First-principles data

ZrNi2Cu3 in P6/mmm
functional: SOGGA
mean atomic volume: 12.8 Å³/atom

Cr4N in Cmmm, No. 65
functional: SCAN+rVV10
mean atomic volume: 10.2 Å³/atom

Pd3PtAg2S6 in P-3m1, at 8 GPa
functional: PET-OMat-S (machine-learned potential)
mean atomic volume: 17.0 Å³/atom

Hf4PtCo in P4/mmm, No. 123
functional: PBEsol+DMFT
largest persistent d-electron local moment in the paramagnet: 0.575 μB
max. instantaneous d moment: 1.532 μB
ratio of the quasiparticle effective mass to the band mass: 1.490

ScPdGa in P-6m2, No. 187
functional: GGA-PBEsol
electrical resistivity at 300 K: 50.7 μΩ·cm

SrTiO3 in R-3, No. 148
functional: r2SCAN meta-GGA
average ε∞: 4.293
directionally averaged long-wavelength refractive index: 2.072
Δn (ne − no): -0.201
measured: SrTiO3 (Pm-3m): electronic permittivity 6.2 (from n squared); SrTiO3 (phase not stated): refractive index 2.38 (4.2 to 300 K), size of the birefringence 0.0024 (single crystal, fully 18O-substituted, approximate low-temperature maximum, under 1.40 kV/cm along [110], rotating analyzer)

GaAl2P3 in Imm2, No. 44
functional: GGA-PBEsol
unit-cell parameter a: 3.862 Å
unit cell dimension b: 11.58 Å
c-axis lattice parameter: 5.458 Å
volumetric mass density: 2.946 g/cm3
⟨dNN⟩: 2.363 Å
minimum first-shell distance around Al: 2.365 Å

Al4BNAs4 in R3m, No. 160
functional: HSE06 hybrid DFT
ΔHf: -0.34 eV/atom

RbCrTeS in Cm, No. 8
functional: HSE12
calculated energy gap: 1.62 eV

Sc3ZnAl2 in P4/mmm, No. 123, -3% isotropic strain within the (110) plane
functional: GGA-PBEsol
remark: without LO-TO splitting
highest-frequency Γ mode without LO–TO splitting: 323 cm-1

NbAl5 in R-3c, No. 167
functional: r²SCAN+SOC
average DOS within approximately ±0.4 eV of the Fermi level: 0.293 states/eV per atom

V2Fe in P-3m1, at 5 GPa
functional: MACE-MPA-0 (machine-learned potential)
remark: without LO-TO splitting
highest-frequency Γ mode without LO–TO splitting: 295 cm-1

Hf2Ti3NbN6 in P-3m1, No. 164
functional: GGA-PBEsol
ΔHf: -1.77 eV/atom

Zr3NbN2 in Amm2, No. 38
functional: HSE06 hybrid DFT
calculated energy gap: 0.00 eV

YCoAl5 in P4/mmm, No. 123, [100] axis strained uniaxially by +2%
functional: OFR2
average DOS within approximately ±0.2 eV of the Fermi level: 0.277 states/eV per atom
elastic strain energy: 3.715 meV per atom
applied uniaxial stress (σ > 0 for tension): 3.821 GPa

chalcopyrite CdSnAs2 in I-42d
functional: GGA-PBEsol
mean atomic volume: 27.9 Å³/atom

MgTaN2 in R-3m, No. 166
functional: TM
average DOS within approximately ±0.4 eV of the Fermi level: 0.275 states/eV per atom

CuAu-ordered CuGaS2 in P-4m2, No. 115, lattice fixed to that of CuAlS2
functional: HSE06 hybrid DFT
calculated energy gap: 1.85 eV
measured: unstrained CuGaS2 (I-42d): band gap 2.53 eV

Ba2HFI2 in P-4m2, No. 115, [110] axis strained uniaxially by +1.6%
functional: HSE06 hybrid DFT
calculated lowest direct band-gap energy E_dir: 4.497 eV

Cs3TlCl4 in I4/mmm, No. 139
functional: r2SCAN meta-GGA
mean atomic volume: 40.5 Å³/atom

cubic Si3N4, (111) in-plane biaxial strain of +3%, no out-of-plane cell relaxation
functional: non-SCC DFTB (tight binding)
lowest optical phonon frequency at Γ (imaginary shown as negative): -410.0 cm-1

Mo2Zn2C in P63/mmc, No. 194
functional: HSE06 hybrid DFT
average DOS within approximately ±0.2 eV of the Fermi level: 0.608 states/eV per atom

InGa3Sb4 in Cm
functional: HSE06 hybrid DFT
mean atomic volume: 30.4 Å³/atom

Cs2AgScCl6 in Fm-3m, No. 225
functional: HSE06 hybrid DFT
calculated energy gap: 4.93 eV